Simulation summary

an extra O atom in amorphous Ru80P20, in one cell, at the highest saddle of the easiest endless path, with nearby atoms Ru 1.95, Ru 2.00, Ru 2.03, Ru 2.06 Å away, without zero-point energy; PBEsol on rescaled r²SCAN geometries (remark: not checked against measurements; a most stable site has a host atom moved to another place, and a lower one may have been missed; for H in metallic glasses such barriers are mostly above the measured ones; a learned potential made the glass); activation energy of the diffusion coefficient: 1.53 eV
an extra C atom in amorphous Ti42C17N41, in one cell, at the highest saddle of the easiest endless path, with nearby atoms C 1.36, Ti 2.00, Ti 2.01, Ti 2.22 Å away, without zero-point energy; RPBE on rescaled r²SCAN geometries (remark: not checked against measurements; the glass itself settled at a saddle, which makes this unsure; a most stable site has a host atom moved to another place, and a lower one may have been missed; an unconverged hop may be higher; exchange with the host's own atoms wasn't searched, and may be easier; for H in metallic glasses such barriers are mostly above the measured ones; a learned potential made the glass); activation energy of the diffusion coefficient: 3.23 eV
one fluorine atom introduced into the amorphous Ir45Ta55 structure, averaged over cells, excluding ZPE; PBEsol on rescaled r²SCAN geometries (remark: not checked against measurements; a site's energy may be too low, if the glass itself settled; a most stable site has a host atom moved to another place, and a lower one may have been missed; the search's rougher settings may have chosen the wrong site or path; an unconverged hop may be higher; for H in metallic glasses such barriers are mostly above the measured ones; a learned potential made the glass); activation energy of the diffusion coefficient: 2.36 eV
one carbon atom introduced into the amorphous Ta50C25N25 structure, averaged over cells, excluding ZPE; r2SCAN meta-GGA (remark: not checked against measurements; a most stable site has a host atom moved to another place, and a lower one may have been missed; one hop may have a higher saddle; exchange with the host's own atoms wasn't searched, and may be easier; for H in metallic glasses such barriers are mostly above the measured ones; a learned potential made the glass); activation energy of the diffusion coefficient: 3.34 eV
one sulfur atom introduced into the amorphous TaN structure, in one cell, at the highest saddle of the easiest endless path, with nearby atoms N 1.65, Ta 2.42, Ta 2.59, Ta 2.60, Ta 2.67, Ta 2.86, Ta 3.05, Ta 3.07 Å away, without zero-point energy; r2SCAN meta-GGA (remark: not checked against measurements; the glass itself settled at a saddle, which makes this unsure; a most stable site has a host atom moved to another place, and a lower one may have been missed; for H in metallic glasses such barriers are mostly above the measured ones; a learned potential made the glass); activation energy of the diffusion coefficient: 4.43 eV
one argon atom introduced into the amorphous Ti37Al27C36 structure, in one cell, at the highest saddle of the easiest endless path, with nearby atoms Ti 2.30, C 2.48, Al 2.56, Ti 2.63 Å away, without zero-point energy; RPBE on rescaled r²SCAN geometries (remark: not checked against measurements; a site's energy may be too low, if the glass itself settled; a saddle's energy may be too low, if the glass itself settled; a most stable site has a host atom moved to another place, and a lower one may have been missed; an unconverged hop may be higher; for H in metallic glasses such barriers are mostly above the measured ones; a learned potential made the glass); activation energy of the diffusion coefficient: 3.01 eV
one bromine atom introduced into the amorphous Ti37Al27C36 structure, in one cell, at the highest saddle of the easiest endless path, with nearby atoms Ti 2.43, Al 2.45, Al 2.52, Ti 2.77 Å away, without zero-point energy; r2SCAN meta-GGA (remark: not checked against measurements; the glass itself settled at a site, which makes this unsure; a most stable site has a host atom moved to another place, and a lower one may have been missed; the chain of hops may not join up in DFT; for H in metallic glasses such barriers are mostly above the measured ones; a learned potential made the glass); activation energy of the diffusion coefficient: 3.36 eV
one bromine atom introduced into the amorphous Ta2N structure, in one cell, at the highest saddle of the easiest endless path, with nearby atoms Ta 2.47, Ta 2.51, Ta 2.52, Ta 2.56, Ta 2.58, Ta 2.76 Å away, without zero-point energy; RPBE on rescaled r²SCAN geometries (remark: not checked against measurements; a site's energy may be too low, if the glass itself settled; a most stable site has a host atom moved to another place, and a lower one may have been missed; for H in metallic glasses such barriers are mostly above the measured ones; a learned potential made the glass); activation energy of the diffusion coefficient: 4.13 eV
an extra O atom in amorphous Ta50N32O18, mean over cells, without zero-point energy; RPBE on rescaled r²SCAN geometries (remark: not checked against measurements; the glass itself settled at a site, which makes this unsure; a most stable site has a host atom moved to another place, and a lower one may have been missed; the chain of hops may not join up in DFT; exchange with the host's own atoms wasn't searched, and may be easier; for H in metallic glasses such barriers are mostly above the measured ones; a learned potential made the glass); activation energy of the diffusion coefficient: 2.27 eV
one carbon atom introduced into the amorphous W4N structure, averaged over cells, excluding ZPE; r2SCAN meta-GGA (remark: not checked against measurements; the glass itself settled at a site, which makes this unsure; a cell of the glass isn't fully settled; the settled glass's own saddles weren't calculated, which makes the barrier unsure; a most stable site has a host atom moved to another place, and a lower one may have been missed; for H in metallic glasses such barriers are mostly above the measured ones; a learned potential made the glass); activation energy of the diffusion coefficient: 2.41 eV
an extra F atom in amorphous Ta50C25N25, mean over cells, without zero-point energy; r2SCAN meta-GGA (remark: not checked against measurements; a site's energy may be too low, if the glass itself settled; a most stable site has a host atom moved to another place, and a lower one may have been missed; an unconverged hop may be higher; the glass itself settled at a site, which makes this unsure; for H in metallic glasses such barriers are mostly above the measured ones; a learned potential made the glass); activation energy of the diffusion coefficient: 2.76 eV
one helium atom introduced into the amorphous Ti37Al27C36 structure, in one cell, at the highest saddle of the easiest endless path, with nearby atoms Al 2.14, Al 2.15, Al 2.20, C 2.24, C 2.35, Ti 2.51, Ti 2.53, Ti 2.95, Ti 3.17, Ti 3.20 Å away, without zero-point energy; PBEsol on rescaled r²SCAN geometries (remark: not checked against measurements; a site's energy may be too low, if the glass itself settled; a cell of the glass isn't fully settled; the settled glass's own saddles weren't calculated, which makes the barrier unsure; a most stable site has a host atom moved to another place, and a lower one may have been missed; for H in metallic glasses such barriers are mostly above the measured ones; a learned potential made the glass); activation energy of the diffusion coefficient: 1.21 eV